DFT results

A Cl atom (in AlCl2; bonded to Al, and to Ga of the surface) of reacted AlCl3 (split into AlCl2 (on Ga and O) and Cl (on Ga)) on bare (010)-oriented β-Ga$_2$O$_3$ surface (surface coverage 0.73 nm⁻²) was studied in r2SCAN+rVV10 (remark: the surface is metastable, as it has a lower form; other products may be lower), where its bonded Cl–Al distance equals 2.20 Å, its Cl–Ga bond length to the surface equals 2.37 Å and its Δz above the uppermost heavy atom of the adsorbate-free surface equals 1.8 Å.